First-principles data

r²SCAN+rVV10 predicts that CdInPS [R3m] has a calculated density of 4.76 g/cm³, an energy relative to the most stable decomposition products of 12 meV/atom and an energy of cohesion of 3.21 eV/atom.

r2SCAN meta-GGA predicts that Rh₂In₃ [P3̄m1] (spin-unpolarized) has a calculated density of 9.52 g/cm³, an energy of cohesion of 4.06 eV/atom and a N(EF) of 0.637 per eV per atom.

r2SCAN meta-GGA predicts that Mn2FeSi [F-43m] has a calculated density of 7.13 g/cm³, an energy relative to the most stable decomposition products of 53 meV/atom, an energy of cohesion of 4.17 eV/atom and a N(EF) of 0.39 per eV per atom.

DFT (PBEsol) gives PtTe [P6₃/mmc] a calculated density of 12.52 g/cm³, an energy relative to the most stable decomposition products of 131 meV/atom and a N(EF) of 0.58 per eV per atom.

r²SCAN+rVV10 predicts that Li4PbTe3 [R-3m] has a calculated density of 4.97 g/cm³, an energy relative to the most stable decomposition products of 17 meV/atom and an energy of cohesion of 3.13 eV/atom.

HSE06 hybrid DFT predicts that La₄Ga₃AlO₁₂ [P1̄] has a calculated density of 7.08 g/cm³ and an energy relative to the most stable decomposition products of 16 meV/atom.

DFT (PBEsol) predicts that CsBa2Bi2O7 [I4/mmm] has a calculated density of 7.52 g/cm³, an energy relative to the most stable decomposition products of 13 meV/atom and a N(EF) of 0.11 per eV per atom.

r2SCAN meta-GGA gives Y2Zn15Ga2 [R-3m] a calculated density of 7.24 g/cm³, an energy relative to the most stable decomposition products of 11 meV/atom, an energy of cohesion of 2.17 eV/atom and a N(EF) of 0.21 per eV per atom.

r2SCAN meta-GGA gives LaNi2P2 [I4/mmm] a calculated density of 6.84 g/cm³, an energy relative to the most stable decomposition products of 20 meV/atom, an energy of cohesion of 5.05 eV/atom and a N(EF) of 0.38 per eV per atom.

r2SCAN meta-GGA predicts that MoTc₆N [R3̄] has a calculated density of 10.84 g/cm³, an energy relative to the most stable decomposition products of 111 meV/atom, an energy of cohesion of 6.02 eV/atom and a N(EF) of 0.93 per eV per atom.

r²SCAN+rVV10 gives gallium monoiodide [Cmcm] a calculated density of 5.15 g/cm³, an energy relative to the most stable decomposition products of 78 meV/atom and an energy of cohesion of 2.52 eV/atom.

r2SCAN meta-GGA gives Te₂Se [P2₁/c] a calculated density of 5.31 g/cm³, an energy relative to the most stable decomposition products of 19 meV/atom and an energy of cohesion of 2.35 eV/atom.